Calculated properties

diamond cubic Si, O–Pt complex (O_i–Pt_Si), charge +1, spin 1/2, about Cs symmetry, nucleus: Si with 4 Si at 2.35 to 2.37 Å, 4.01 Å from the atom with the most spin, mean of 2 alike; DD-PBE0 on HSE06 geometries (remark: probably depends on the cell's size); spin density integrated over the atom's Voronoi cell 0.029 electrons